DFT results

| crystal | system | method | remark | number of broken back bonds in the cell |
|---|---|---|---|---|
| hydroxylated α-Al2O3(0001), with 15.3 bridging OH per nm², after replacing 10.2 OH per nm² by Cl | 1.37 nm² cell | r²SCAN+rVV10 | a rebuilt layer, which a real surface needn't reach | 13 |